## Si2N2O (Cmc21), F on O's site next to a vacancy of Si, charge -2, spin 1/2, about C1 symmetry, nucleus: N with 3 Si at 1.72 to 1.76 Å, 2.63 Å from the atom with the most spin
hybrid DFT (HSE06) results
a$_{iso}$(¹⁴N): 9.02 MHz
¹⁴N anisotropic hyperfine constant b (A∥ = a + 2b): 2.82 MHz
quadrupolar coupling constant C$_Q$ for nitrogen-14: -2.19 MHz
EFG asymmetry parameter η: 0.07
Voronoi atomic spin population ρ: 0.048 electrons
PAW-sphere s spin population of the atom: 0.004 electrons

## beta-Si$_3$N$_4$, v$_\text{N}$-Al$_\text{Si}$ associate, charge -1, spin 1/2, on the N site with 3 Si at a mean 1.73 Å, about Cs symmetry, nucleus: N with 3 Si at 1.74 to 1.78 Å, 1.78 Å from the atom with the most spin
DD-PBE0 on HSE06 geometries results
a$_{iso}$(¹⁴N): 9.82 MHz
¹⁴N anisotropic hyperfine constant b (A∥ = a + 2b): 0.82 MHz
quadrupolar coupling constant C$_Q$ for nitrogen-14: -2.44 MHz
Voronoi atomic spin population ρ: 0.015 electrons

## BN (F-43m), vacancy of B next to a vacancy of N, charge -1, spin 1/2, about Cs symmetry, nucleus: N with 4 B at 1.56 to 1.59 Å, 2.45 Å from the atom with the most spin, mean of 2 alike
PBEsol on HSE06 geometries results
a$_{iso}$(¹⁴N): 5.58 MHz
¹⁴N anisotropic hyperfine constant b (A∥ = a + 2b): 2.05 MHz
quadrupolar coupling constant C$_Q$ for nitrogen-14: 0.08 MHz
Voronoi atomic spin population ρ: 0.033 electrons

## aluminum nitride (AlN), H$_\text{i}$-v$_\text{N}$ associate, charge -1, spin 1/2, about C1 symmetry, nucleus: N with 4 Al at 1.87 to 1.92 Å, 4.8 Å from the atom with the most spin
hybrid DFT (HSE06) results
a$_{iso}$(¹⁴N): 23.1 MHz
¹⁴N anisotropic hyperfine constant b (A∥ = a + 2b): 1.95 MHz
quadrupolar coupling constant C$_Q$ for nitrogen-14: -0.14 MHz
EFG asymmetry parameter η: 0.76
Voronoi atomic spin population ρ: 0.048 electrons
PAW-sphere s spin population of the atom: 0.008 electrons

## gallium nitride (GaN), Ni$_\text{i}$ center, charge +1, spin 1/2, about Cs symmetry, nucleus: N with 4 Ga at 1.94 to 2.07 Å and 1 Ni at 1.98 Å, 1.98 Å from the atom with the most spin, mean of 2 alike
DD-PBE0 on HSE06 geometries results
a$_{iso}$(¹⁴N): 6.52 MHz
¹⁴N anisotropic hyperfine constant b (A∥ = a + 2b): 2.20 MHz
quadrupolar coupling constant C$_Q$ for nitrogen-14: 0.91 MHz
Voronoi atomic spin population ρ: 0.030 electrons

## monoclinic HfO2 (P21/c), interstitial N, charge +2, spin 1/2, about C1 symmetry, nucleus: N with 2 O at 1.35 to 1.36 Å and 4 Hf at 2.40 to 2.93 Å, part of the defect and with the most spin
hybrid DFT (HSE06) results
a$_{iso}$(¹⁴N): 45.1 MHz
¹⁴N anisotropic hyperfine constant b (A∥ = a + 2b): 42.8 MHz
quadrupolar coupling constant C$_Q$ for nitrogen-14: 5.16 MHz
EFG asymmetry parameter η: 0.39
Voronoi atomic spin population ρ: 0.678 electrons
PAW-sphere s spin population of the atom: 0.024 electrons

## monoclinic ZrO$_2$, H$_\text{i}$-N$_\text{O}$ associate, charge +1, spin 1/2, on the O site with 3 Zr at a mean 2.09 Å, about C1 symmetry, nucleus: N with 1 H at 1.03 Å and 3 Zr at 2.21 to 2.37 Å, part of the defect and with the most spin
hybrid DFT (HSE06) results
remark: this charge is never the stable one
a$_{iso}$(¹⁴N): 24.0 MHz
¹⁴N anisotropic hyperfine constant b (A∥ = a + 2b): 38.1 MHz
quadrupolar coupling constant C$_Q$ for nitrogen-14: 4.83 MHz
EFG asymmetry parameter η: 0.79
Voronoi atomic spin population ρ: 0.748 electrons
PAW-sphere s spin population of the atom: 0.019 electrons

## 4H-SiC, N$_\text{i}$-N$_\text{C}$ associate, 4H polytype, charge +1, spin 1/2, on the quasi-cubic site of C, about Cs symmetry, nucleus: N with 4 Si at 1.85 to 1.92 Å, part of the defect, 3.78 Å from the atom with the most spin
PBEsol on HSE06 geometries results
a$_{iso}$(¹⁴N): 9.41 MHz
¹⁴N anisotropic hyperfine constant b (A∥ = a + 2b): 0.67 MHz
quadrupolar coupling constant C$_Q$ for nitrogen-14: -0.92 MHz
Voronoi atomic spin population ρ: 0.014 electrons

## anatase (TiO$_2$), N$_\text{O}$ center, charge 0, spin 1/2, about C2v symmetry, nucleus: N with 3 Ti at 1.98 to 2.07 Å, part of the defect and with the most spin
r2SCAN on HSE06 geometries results
remark: this charge is never the stable one; in a test radical the isotropic part was over 25% off the all-electron value
a$_{iso}$(¹⁴N): 42.0 MHz
¹⁴N anisotropic hyperfine constant b (A∥ = a + 2b): 35.5 MHz

## Si, N$_\text{i}$-Ge$_\text{Si}$ associate, charge 0, spin 1/2, about Cs symmetry, nucleus: N with 3 Si at 1.73 to 1.77 Å, part of the defect, 1.73 Å from the atom with the most spin
r2SCAN on HSE06 geometries results
remark: rough, as it's sensitive to the k-mesh; in a test radical the isotropic part was over 25% off the all-electron value
a$_{iso}$(¹⁴N): 7.52 MHz
¹⁴N anisotropic hyperfine constant b (A∥ = a + 2b): 0.96 MHz